First-principles data

Within optB88-vdW//r²SCAN+rVV10, the reaction O-[C3H9Si]* + Ru(acac)2(CO)2 → O-Ru(acac)(CO)2* + [C3H9Si]acac (Ru(acac)2(CO)2 = bis(acetylacetonato)dicarbonylruthenium) at a full inhibitor layer of (dimethylamino)trimethylsilane (bound by SiMe3(NMe2) + H* → SiC3H9* + C2H7N; 0.7 per nm²) on methylated a-SiO2 representing SiOCH, with surface densities of 2.8 nm⁻² for Si-CH3 and 1.4 nm⁻² for OH (1.45 nm² cell) (remark: not checked against measurements; one patch of a glass that a learned potential made; the slab may have a lower form) is found to have a transition-state energy referenced to the reactants at infinite separation of 2.15 eV, an activation energy from the adsorbed state of 3.46 eV, a ΔE_rxn (separated reactants → adsorbed products) of 1.52 eV and a net reaction energy with reactants and products at infinite separation of 1.76 eV.
The reaction Ru(tmm)(CO)3 → Ru(tmm)(CO)2* + CO (Ru(tmm)(CO)3 = tricarbonyl(trimethylenemethane)ruthenium) at a full inhibitor layer of benzenethiol (bound by PhSH + NH2* → C6H5S* + NH3; 3.4 per nm²), less one molecule per cell, on amorphous Si3N4, surface groups: 4.3 NH2/nm² + 4.3 NH/nm² (1.16 nm² cell) was studied in rev-vdW-DF2//r²SCAN+rVV10 (remark: not checked against measurements; an unconfirmed saddle; its edge-sharing tetrahedra may be unusually reactive; one patch of a glass that a learned potential made; the slab has a lower form), where its transition-state energy referenced to the reactants at infinite separation equals 1.70 eV, its activation energy from the adsorbed state equals 2.16 eV and its increase in TS energy caused by the inhibitor, relative to the uninhibited surface, each at its best site equals 0.72 eV.
The reaction O-H* + Hf(OtBu)4 → O-Hf(OtBu)3* + tBuOH (Hf(OtBu)4 = tetrakis(tert-butoxo)hafnium) on amorphous Al2O3 with 7.2 OH per nm² (2.22 nm² cell) was studied in HSE06-D3(BJ)//r²SCAN+rVV10 (remark: r2SCAN+rVV10 missed its lab check on barriers; an approximate top, which may be no true saddle; one patch of a glass that a learned potential made; other bonds change too; the slab has a lower form), where its transition-state energy referenced to the reactants at infinite separation equals -1.95 eV.
The reaction Hf(NEtMe)4 → Hf(NEtMe)3* + NEtMe* (Hf(NEtMe)4 = tetrakis(ethylmethylamido)hafnium) at a full inhibitor layer of butanal (bound by butanal → C4H7O* + ½ H2; 4.0 per nm²), less one molecule per cell, on pristine W(110) (1.48 nm² cell) was studied in r²SCAN+rVV10 (remark: not checked against measurements; from a constrained structure, not a true saddle), where its transition-state energy referenced to the reactants at infinite separation equals 2.30 eV, its activation energy from the adsorbed state equals 3.42 eV and its increase in TS energy caused by the inhibitor, relative to the uninhibited surface, each at its best site equals 5.57 eV.
The reaction Hf(NMe2)4 → C8H23HfN4* + H* (by C-H scission; Hf(NMe2)4 = tetrakis(dimethylamido)hafnium) at a full inhibitor layer of 1,2,4-triazole (bound by triazole → C2H3N3*; 3.8 per nm²), less one molecule per cell, on pristine Ru(0001) (1.57 nm² cell) was studied in r²SCAN+rVV10 (remark: not checked against measurements; an unconfirmed saddle), where its transition-state energy referenced to the reactants at infinite separation equals -0.62 eV, its activation energy from the adsorbed state equals 0.43 eV and its increase in TS energy caused by the inhibitor, relative to the uninhibited surface, each at its best site equals 2.95 eV.